When P42/m PdS(110) deposited on P63/mmc BN(0001) is calculated with r2SCAN+rVV10, the work of separation is 0.24 J/m2, the smallest cross-interface atomic separation is 3.23 Å and the interface dipole is 0.27 eV.
When F-43m ZnS(110) deposited on I4mm BaSrTi2O6(100) [perovskite (110)] is calculated with r2SCAN+rVV10, the work of separation is 0.98 J/m2, the smallest cross-interface atomic separation is 2.02 Å and the interface dipole is 1.83 eV.
We ran r2SCAN+rVV10 on R-3m MoB2(01-12) deposited on P63/mmc Dy(0001) and found that its work of separation is 3.83 J/m2, its smallest cross-interface atomic separation is 2.46 Å and its contact potential difference is 0.92 eV.
We ran r2SCAN+rVV10 on P63/mmc Pt2B(0001) deposited on Fm-3m MgS(100) (remark: this method failed a lab check: work of separation) and found that its work of separation is 1.37 J/m2.
When P42/mnm GeO2(100) deposited on I4/mmm Li2CN2(100) is calculated with r2SCAN+rVV10, the work of separation is 0.47 J/m2, the smallest cross-interface atomic separation is 1.92 Å and the interface dipole is 1.59 eV.
When P-4m2 AlInAs2(112) [zincblende (110)] deposited on P-4m2 InGaAs2(112) [zincblende (110)], lattice match 2 is calculated with r2SCAN+rVV10, the work of separation is 1.59 J/m2, the min. cross-interface atomic distance is 2.47 Å and the interface dipole is 0.01 eV.
We ran r2SCAN+rVV10 on P4/mmm FePt(100) deposited on Pm-3m Sr3BiN(110) (remark: this method failed a lab check: work of separation) and found that its work of separation is 1.63 J/m2.
We ran r2SCAN+rVV10 on the interface between Li(110) and C49-type TiSi2(010) (remark: this method failed its lab check) and found that its work of separation is 1.79 J/m2, its work of adhesion (capped at twice the metal surface energy) is 1.10 J/m2 and its equilibrium contact angle is 0 deg.
We ran r2SCAN+rVV10 on P42/mnm MoO2(101) deposited on F-43m GaP(110) (remark: this method failed a lab check: work of separation) and found that its work of separation is 0.98 J/m2.
We ran r2SCAN+rVV10 on F-43m CdTe(110) deposited on C2/m Y2Si2O7(010) and found that its work of separation is 0.64 J/m2, its smallest cross-interface atomic separation is 2.27 Å and its interface dipole is 2.07 eV.
When I4/mmm WSi2(001) deposited on R-3m BaTiF6(10-10) is calculated with r2SCAN+rVV10 (remark: this method failed a lab check: work of separation), the work of separation is 0.38 J/m2.
When P42/nmc HfO2(100) deposited on F-43m CuCl(100) is calculated with r2SCAN+rVV10, the work of separation is 0.77 J/m2, the smallest cross-interface atomic separation is 1.86 Å and the interface dipole is -1.92 eV.
When F-43m SiGe(110) on F-43m InSb(110) is calculated with r2SCAN+rVV10, the work of separation is 1.44 J/m2, the smallest cross-interface atomic separation is 2.55 Å and the interface dipole is 0.84 eV.
When Fm-3m CaS(100) deposited on F-43m GaN(100) is calculated with r2SCAN+rVV10, the work of separation is 1.10 J/m2, the smallest cross-interface atomic separation is 2.26 Å and the interface dipole is -0.34 eV.
We ran r2SCAN+rVV10 on the interface between Nb(110) and VB(111) (remark: this method failed its lab check) and found that its work of separation is 4.82 J/m2, its work of adhesion (capped at twice the metal surface energy) is 4.82 J/m2 and its equilibrium contact angle is 19 deg.
We ran r2SCAN+rVV10 on P63/mcm Ti5Si3(10-10) deposited on P-31m CdAs2O6(10-10) (remark: this method failed a lab check: work of separation) and found that its work of separation is 5.19 J/m2.
When Pm-3m YMg(110) deposited on P41212 MgAs4(103) is calculated with r2SCAN+rVV10 (remark: this method failed a lab check: work of separation), the work of separation is 2.14 J/m2.
We ran r2SCAN+rVV10 on F-43m BP(110) on C2/m BaBiO3(111) and found that its work of separation is 1.89 J/m2, its smallest cross-interface atomic separation is 1.34 Å and its interface dipole is 0.71 eV.
We ran r2SCAN+rVV10 on P21/c As2Se3(010) deposited on P63cm YInO3(10-10) and found that its work of separation is 0.54 J/m2, its smallest cross-interface atomic separation is 1.78 Å and its interface dipole is 0.69 eV.
When F-43m InAs(100) deposited on I-4 ZnGa2Te4(100) is calculated with r2SCAN+rVV10, the work of separation is 1.16 J/m2, the smallest cross-interface atomic separation is 2.39 Å and the interface dipole is -0.62 eV.
When P-3m1 SiTe2(10-10) deposited on Pm-3m AuZn(111) is calculated with r2SCAN+rVV10, the work of separation is 1.08 J/m2, the smallest cross-interface atomic separation is 2.40 Å and the contact potential difference is -0.06 eV.
We ran r2SCAN+rVV10 on the interface between Ru(0001) and N-terminated tungsten carbide-type TaN(0001) and found that its work of separation is 3.74 J/m2, its work of adhesion (capped at twice the metal surface energy) is 3.74 J/m2, its equilibrium contact angle is 81 deg and its interfacial separation is 1.70 Å.
We ran r2SCAN+rVV10 on P2/c InNbO4(010) on P-3m1 CaCd2Sb2(0001) and found that its work of separation is 0.83 J/m2, its smallest cross-interface atomic separation is 2.26 Å and its interface dipole is 0.50 eV.
We ran r2SCAN+rVV10 on the interface between Ag(001) and V2C(111) and found that its work of separation is 2.36 J/m2, its work of adhesion (capped at twice the metal surface energy) is 2.36 J/m2, its equilibrium contact angle is 35 deg and its interfacial separation is 1.37 Å.
We ran r2SCAN+rVV10 on Pnma NdScO3(100) deposited on Pnma SrTa2O6(100) and found that its work of separation is 2.72 J/m2, its smallest cross-interface atomic separation is 2.11 Å and its interface dipole is -0.18 eV.
We ran r2SCAN+rVV10 on P42/nmc ZrO2(001) deposited on P4/nmm BiOI(001) and found that its work of separation is 0.23 J/m2, its smallest cross-interface atomic separation is 3.24 Å and its interface dipole is 0.11 eV.
When Fe(110) on Ti-ended PbTiO3(100) (tetragonal perovskite structure) is calculated with r2SCAN+rVV10 (remark: this method failed a lab check: a work of adhesion's change between two substrates), the work of separation is 1.92 J/m2, the work of adhesion (capped at twice the metal surface energy) is 1.92 J/m2 and the equilibrium contact angle is 109 deg.
When P-31m BaSb2O6(10-12) deposited on P63/mmc CuScO2(11-20) is calculated with r2SCAN+rVV10, the work of separation is 1.42 J/m2, the smallest cross-interface atomic separation is 1.97 Å and the interface dipole is 0.45 eV.
We ran r2SCAN+rVV10 on the interface between Pt(111) and CaF2(110) (remark: this method failed a lab check: a work of adhesion's change between two substrates) and found that its work of separation is 0.58 J/m2, its work of adhesion (capped at twice the metal surface energy) is 0.58 J/m2 and its equilibrium contact angle is 136 deg.
When Tl(0001) on TaSi2(0001) (C40 structure) is calculated with r2SCAN+rVV10, the work of separation is 1.33 J/m2, the work of adhesion (capped at twice the metal surface energy) is 0.94 J/m2, the equilibrium contact angle is 0 deg and the interfacial separation is 2.52 Å.
We ran r2SCAN+rVV10 on P4/mmm TiAlN2(001) [rock salt (100)] deposited on Pm-3m ScPt3(100) and found that its work of separation is 3.73 J/m2, its smallest cross-interface atomic separation is 2.43 Å and its contact potential difference is -2.61 eV.
When P42/mnm MgF2(100) on I4/mmm SrO2(001) is calculated with r2SCAN+rVV10, the work of separation is 0.25 J/m2, the smallest cross-interface atomic separation is 2.48 Å and the interface dipole is 0.07 eV.